First-principles data

Crystal, Space group, System, Functional, Remark, Result, measured
CuGe2O5, "I4/mcm, No. 140", -, r²SCAN, -, V/N 11.2 Å³/atom, -
YScF6, "Pmn21, No. 31", -, r²SCAN, -, calculated band-gap energy 6.61 eV, -
LaWO5, "P-1, No. 2", -, r2SCAN+rVV10, -, density ρ 7.38 g/cm^3; energy above the convex hull of competing phases 74 meV/atom; atomisation energy per atom 6.63 eV atom⁻¹, -
Hg2SeS4, "C2, No. 5", -, r²SCAN, -, net spin moment 0.00 μB per atom, -
MnRu2O6, P-31m, -, r2SCAN+U, -, "energy gain ΔE of the lowest spin order identified, collinear or noncollinear, vs. the candidate's own order 0.0 meV per magnetic atom; energy gain of noncollinear order at fixed geometry 0.0 meV per magnetic atom; stabilisation energy of non-collinear magnetic order with respect to the lowest-energy collinear order 0.0 meV per magnetic atom; noncoplanar energy gain ΔE vs. the lowest collinear or coplanar spin arrangement 0.0 meV per magnetic atom; net magnetization μ₀M with unconstrained spin directions 0.12 T; net magnetic moment per magnetic atom with unconstrained spin directions 0.33 μB", -
Na2Mg6(CO3)7, "P-3, No. 147", -, HSE06, the crystal is unstable, CO2 release energy 1.01 eV per molecule, -
Ta6NbBi, Pm-3, -, r²SCAN, -, formation enthalpy 0.08 eV atom⁻¹, -
TiVN2, Fd-3m, -, r²SCAN, -, V/N 9.3 Å³/atom, -
Cu2VO5, "C2/c, No. 15", -, r²SCAN, -, V/N 11.6 Å³/atom, -
silver indium disulfide, "R-3m, No. 166", (11-26) surface plane, r²SCAN, -, specific surface energy 0.43 J/m^2, -
BaNiInO4, "R-3, No. 148", -, r2SCAN+U, -, density ρ 6.74 g/cm^3; energy above the convex hull of competing phases 43 meV/atom, -
SiC2F8, "C2, No. 5", -, HSE06, -, calculated band-gap energy 8.27 eV, -
rutile hafnium(IV) oxide, -, -, r²SCAN, -, incompressibility 227 GPa, "HfO2 (PbCl2 type, Pnma): bulk modulus = 340 GPa"
CuHgO2, "P21/c, No. 14", -, r²SCAN, -, density ρ 9.42 g/cm^3; energy above the convex hull of competing phases 47 meV/atom; atomisation energy per atom 3.05 eV atom⁻¹, -
Cu2MgO4, "Imma, No. 74", -, r2SCAN+U, -, shear modulus G 82 GPa; modulus of elasticity in tension 207 GPa, -
Mg3V2O5, Immm, -, r2SCAN+U, -, V/N 9.6 Å³/atom, -